First-principles data

HISS predicts that the (112̄0) surface plane of CuSiAsS (space group R3m) (3.8 Å thick) has a VBM depth below vacuum of 6.1 eV.
HSE06 hybrid DFT predicts that the (110) surface plane of Fe₆CoPt₂Ni (space group P4mm) (5.8 Å thick) has a work function φ of 4.6 eV.
HISS predicts that the (100) surface plane of Cd₅SSe₄ (space group I4̄) (9.5 Å thick) has a calculated direct gap E_g,dir of 2.007 eV.
DFT (PBEsol) gives Ga_Si (next to 4 Hf, 2 Si and 3 Zr) in HfZrSi₂ (space group Amm2) (substituted fraction x = 1/12) a substitution energy of 0.4 eV.
rVV10 predicts that In₂Sb₂Se₃Te₃ (space group C2/m) has a lowest q = 0 optical phonon frequency ν_opt (minus sign if imaginary) of -38.70 cm-1.
rev-vdW-DF2 gives Mg substituting for Ca in CaNbPd6 (space group P4/mmm) (1 in 4) a density of states within about 0.4 eV of the Fermi energy of 0.486 states/eV per atom.
r2SCAN meta-GGA gives neutral Mgᵢ in MgCdIn₄O₈ (space group R3m) (supercell of 28 atoms) a max. displacement of host atoms of 5.119 angstrom.
PET-OMat-S (machine-learned potential) gives neutral V_Ti (next to 10 Ge) in Ti₄GaGe₇ (space group C2) (48-atom supercell, elemental reference states) an energy of formation of 2.2 eV.
MACE-MPA-0 (machine-learned potential) predicts that HfTi₃Mn₂ (space group P4/mmm) has a formation energy from the elements of -0.2 eV per atom.
DFT (PBEsol) predicts that neutral Rh_Ir in Mg₃Ir₂RhSn₃ (space group P6̄2m) (supercell of 27 atoms) has a density of states within about 0.4 eV of the Fermi energy of 0.441 states/eV per atom.
DFT (PBEsol) predicts that the (100) surface plane of KNaSmTaO₅ (space group P4/nmm) (11.3 Å thick) has a largest local spin magnetic moment μ_spin of 4.998 Bohr magnetons.
DFT (PBEsol) predicts that Li₄CdP₂ (space group R3̄m) has a lattice parameter along the a axis of 4.336 angstrom and a length of lattice vector c of 24.06 angstrom.
DFT (PBEsol) gives Ge_Au in CuAuO₂ (space group I4₁22) (substituted fraction x = 1/8) a density of states within about 0.4 eV of the Fermi energy of 0.481 states/eV per atom.
r2SCAN meta-GGA predicts that a neutral Y vacancy in CaY2Cu2Al7 (space group C2/m) (36-atom cell) has a density of states within about 0.4 eV of the Fermi energy of 0.369 states/eV per atom.
r2SCAN meta-GGA predicts that the (112̄0) surface plane of PtFeO₂ (space group R3̄m) (6.9 Å thick) has a magnetic moment per atom of 1.2 μB per atom.
MACE-MPA-0 (machine-learned potential) gives the (101̄1) surface plane of Ca₄Au₂Ge (space group R3̄m) (4.3 Å thick) a specific surface energy of 0.5 J/m2.